First-principles data

| Compound | Space group | lab value | Functional | Longitudinal speed of sound [km/s] | Transverse speed of sound [km/s] | Debye temperature [K] |
|---|---|---|---|---|---|---|
| sanmartinite (ZnWO4) | - | - | rev-vdW-DF2 | 5.29 | 2.59 | 384 |
| scheelite-type SrMoO4 | I41/a | longitudinal speed of sound = 5.079 km/s (Hill average from single-crystal elastic constants, ultrasonic pulse), transverse speed of sound = 2.83 km/s (298 K, Hill average from single-crystal elastic constants, ultrasonic pulse), Debye temperature = 252 K (scheelite, from elastic constants) | vdW-DF-cx | 4.98 | 2.70 | 366 |